Calculated properties

formula; space group; system; method; remark; result
tetragonal SrCd2SnSi; I4mm; -; DFT (PBEsol); doubtful; electronic DOS in a window of about ±0.2 eV centered on the Fermi energy 0.377 states/eV per atom
cubic trilithium nitride (Li3N); Pm-3m; +2% strain applied along the [001] axis; PBEsol on HSE06 bands with spin–orbit coupling; -; "isotropic average of the electron mobility at T = 300 K 532.5 cm² V⁻¹ s⁻¹; electron mobility μe in the loading direction at T = 300 K 545.5 cm² V⁻¹ s⁻¹; electron mobility μe at 300 K averaged over directions normal to the stress axis 526.0 cm² V⁻¹ s⁻¹; orientation-averaged mobility of holes at 300 K 28.46 cm² V⁻¹ s⁻¹; μh along the stress axis at 300 K 30.12 cm² V⁻¹ s⁻¹; 300 K mobility of holes averaged over directions perpendicular to the stress 27.63 cm² V⁻¹ s⁻¹"